First-principles data

DFT-r2SCAN run on LaScAu2O6 (space group P2/m, no. 10) finished: enthalpy of formation = -1.85 eV/atom
DFT-r2SCAN run on Ti3TaAl2N2 (space group P3m1) finished: average volume per atom = 13.2 Å³ per atom
PET-OMAD-S (machine-learned potential) run on Ge3Sn5 (space group P-43m, no. 215) finished: enthalpy of formation = 0.04 eV/atom
DFT-PBEsol run on SrHfCoAs2 (space group I-4m2) finished: DOS within ~0.2 eV of E_F = 0.470 states/eV per atom, DOS spin polarization near E_F = -59.80 %, VRH shear modulus G = 28.92 GPa, Hill Young's modulus E_H = 76.40 GPa, stiffness matrix element C11 = 116.9 GPa, stiffness matrix element C12 = 65.74 GPa
rVV10 run on Hf2Cl4I3Br (space group P1, no. 1) finished: VRH shear modulus G = 7.62 GPa, Hill Young's modulus E_H = 19.41 GPa, highest Gamma-point phonon wavenumber of the calculated cell = 288.5 1/cm, ΔE_mix vs. P2/c HfCl2Br2 and P2/c HfCl2I2 = 2.178 meV/atom, Voigt-Reuss-Hill Poisson ratio ν_VRH = 0.273
DFT-HSE06 run on Hf3TiZn4 (space group Im-3m, no. 229) finished: enthalpy of formation = -0.17 eV/atom
Stillinger-Weber (force field) run on Cd3Hg2STe4 (space group Imm2, no. 44) (remark: without LO-TO splitting) finished: maximum zone-center phonon frequency (no LO-TO splitting) = 354 1/cm
DFT-r2SCAN run on Cs2KInBr4 (space group P2/m, no. 10), at 4.5 GPa finished: average volume per atom = 34.5 Å³ per atom